Task: estimate the r2SCAN on r2SCAN+rVV10 geometries result for a surface Zr atom (bonded to 6 O, and to O of the adsorbate; 1.3 Å below the adsorbate-free surface's top heavy atom) beside intact adsorbed MeOH on clean (-111)-oriented monoclinic ZrO<sub>2</sub> surface (θ = 0.75 nm⁻²).
Answer: Zr Bader charge (ground state) 2.66 e and Q<sub>Bader</sub> of Zr (final state, incl. core-hole charge) 2.70 e

Q: What does r2SCAN on r2SCAN+rVV10 geometries give for a Zr atom (bonded to 4 Cl, and to 2 N of the surface) of intact adsorbed ZrCl4 on (2×1)-reconstructed Si(100) surface with one Si–NH<sub>2</sub> and one Si–H per dimer, all Si–NH<sub>2</sub> on the same side of the row (θ = 0.85 nm⁻²) (remark: less sure, as electrons probably drifted into a level that the hole pulls down)?
A: The Q<sub>Bader</sub> of Zr (final state, incl. core-hole charge) is 2.32 e and the adsorbate Bader electron gain in the core-hole state (overstates charge transfer) is 0.32.

Task: estimate the DFT-r2SCAN result for F on O's site next to Zr on Si's site in α-quartz SiO2 (P3221) (charge +1, atom: Zr with 6 O at 1.90 to 2.83 Å, part of the defect).
Answer: net Bader charge on Zr in the ground state 2.63 e

Q: What does DFT-r2SCAN give for Mg on Hf's site in HfZrO4 (Pc) (polar orthorhombic phase, Hf and Zr in alternate (001) planes, charge -2)?
A: The Zr Bader charge averaged over 2 atoms located 3.4 Å from the center of the defect is 2.67 e, the QTAIM charge of a single Hf atom 3.5 Å away from the defect centre is 2.65 e, the QTAIM charge of a single Zr atom 3.5 Å away from the defect centre is 2.67 e, the QTAIM charge of a single O atom 3.6 Å away from the defect centre is -1.32 e, the QTAIM charge of a single Hf atom 3.6 Å away from the defect centre is 2.65 e and the QTAIM charge of a single Zr atom 3.6 Å away from the defect centre is 2.65 e.

Q: What does DFT-r2SCAN give for (111) cleavage through a layer of substitutional Zr on Cu sites in copper (Fm-3m) (Γ_Zr = 4.52 nm⁻² (1 per 4 primitive 2D cells), cell charge q = 0, cut between atomic planes spaced by 2.06 Å, post-cleavage state with Zr on the geometry-optimized surface)?
A: The Zr Bader charge is 1.38 e, the d<sub>min</sub>(Zr-Cu) is 2.621 Å and the signed perpendicular distance Δz of Zr above the outermost atom of the host is 0.70 Å.

Q: What does r2SCAN+rVV10 give for single Zr atom on S-deficient freestanding monolayer 1T-SnS<sub>2</sub>, one S atom removed from the top surface (adsorption site on approach from below)?
A: The q<sub>Bader</sub>(Zr) is 1.82 e, the site-projected moment of Zr (Hirshfeld scheme) is 0.00 Bohr magnetons, the net spin moment is 0 Bohr magnetons, the d<sub>min</sub>(Zr–S) is 2.39 Å and the d<sub>min</sub>(Zr–Sn) is 2.85 Å.

Q: What does DFT-r2SCAN give for a Zr atom (bonded to 7 O at 2.05 to 2.29 Å; 3.6 Å into the amorphous ZrO2 from the electrode's outer plane) in a stack of amorphous ZrO2 between TiN(001) electrodes with 5.2 more O per nm² (remark: one small model of the interface)?
A: The Zr Bader charge (ground state) is 2.67 e and the occupancy gain of the atom carrying the core hole (states within about ±1 eV of E<sub>F</sub>) is 0.28.